Computed values

* Hf1 O2 (Pca21), Al on the Hf site, charge +1, spin 1, about C1 symmetry, nucleus: O with 3 Hf at 2.04 to 2.12 Å, 2.65 Å from the atom with the most spin: PBEsol on HSE06 geometries (remark: a lower, rearranged state exists; the electron may be partly the host's own) ¹⁷O isotropic hyperfine coupling constant -1.61 MHz, electron–nuclear dipolar coupling constant T for ¹⁷O (A∥ = A_iso + 2T) -5.75 MHz, CQ(¹⁷O) 0.78 MHz, net unpaired spin inside the atomic Voronoi polyhedron 0.070 electrons
* alpha-quartz SiO2 (P3221), N interstitial, charge -2, spin 1/2, about C1 symmetry, nucleus: O with 2 Si at 1.59 to 1.62 Å, 3.1 Å from the atom with the most spin: r²SCAN on HSE06 geometries (remark: this charge is never the stable one; in a test radical the isotropic part was over 25% off the all-electron value) ¹⁷O isotropic hyperfine coupling constant -3.65 MHz, electron–nuclear dipolar coupling constant T for ¹⁷O (A∥ = A_iso + 2T) -0.81 MHz